DFT results

r2SCAN run on SrPbTi2O6 [P4/mmm], biaxially strained by -1% in the (001) plane finished: average volume per atom = 12.0 A^3/atom
PBEsol run on YSc3InN5 [R3m] finished: average volume per atom = 12.1 A^3/atom
PBE run on NaBaSnBiO6 [F-43m] finished: formation enthalpy = -1.58 eV per atom
GFN1-xTB (tight binding) run on SnSi3Ge4 [P3m1] finished: average volume per atom = 24.3 A^3/atom
PBE run on BeCo2O3 [Imm2] finished: longest O–X distance (X = first-shell neighbor) = 1.709 angstrom
PET-MAD-S 1.6+D3(BJ) (machine-learned potential) run on Rb4SrSe2F2 [P4/mmm] finished: compression modulus = 13 GPa
PBEsol run on tetragonal NaNbO3 [P4/mbm], +1% biaxial strain in the (100) plane finished: energy difference ΔE with respect to the unstrained lattice = 2.356 meV per atom, average in-plane stress (tensile positive) = 3.447 GPa
rev-vdW-DF2 run on PbZrCO [P3m1] finished: calculated minimum direct energy gap = 0.400 eV